[r²SCAN] CrFe2GaC (space group P4/mmm): ε_2 at 0.5 eV excluding the intraband (Drude) term = 39, ε_2 at 0.75 eV excluding the intraband (Drude) term = 33, ε_2 at 1 eV excluding the intraband (Drude) term = 27, ε_2 at 1.25 eV excluding the intraband (Drude) term = 25, ε_2 at 1.5 eV excluding the intraband (Drude) term = 22, ε_2 at 2 eV excluding the intraband (Drude) term = 18